Within rev-vdW-DF2, the band of the O-H stretch of hydrogen-bonded OH bonded to Si (one mode per cell) at the reacting site after the step Zr-O-H* + HfCl4 → Zr-O-HfCl3* + HCl (earlier: ZrCl4 binds at O-H and loses Cl as HCl, then H2O replaces the grafted group's Cl with OH, releasing HCl (three times)) on α-cristobalite SiO2(101) with 4.9 single silanols per nm² (1.6 nm² cell) (remark: the product may have lower forms) is found to have a mean length of the stretching bonds of 0.985 Å.